Simulation summary

Within BEEF-vdW, Ag2Ca2CoO2S2 (I4/mmm) (remark: doubtful) is found to have a largest local spin magnetic moment μ_spin of 1.688 Bohr magnetons. Within TASK, P2S6V (R3) is found to have a largest local spin magnetic moment μ_spin of 1.639 Bohr magnetons. Within DFT-r2SCAN, a thin film exposing the (001) face of molybdenum (about 8 Å thick, with Fe for the outermost Mo) is found to have a largest local spin magnetic moment μ_spin of 2.885 Bohr magnetons. FeO6RuSr (P312) was studied in OFR2 (remark: doubtful: the moment doesn't fit the electron count, so bands are partly filled on this k-mesh), where its largest local spin magnetic moment μ_spin equals 2.060 Bohr magnetons.